[rev-vdW-DF2] CF2CO on Ru(0001): shortest adsorbate-to-substrate O–Ru bond distance = 2.08 Å, shortest adsorbate-to-substrate C–Ru bond distance = 2.06 Å, intramolecular O–C bond length of the adsorbed species = 1.30 Å, intramolecular C–C bond length of the adsorbed species = 1.47 Å, longest intra-adsorbate C-F bond length = 1.41 Å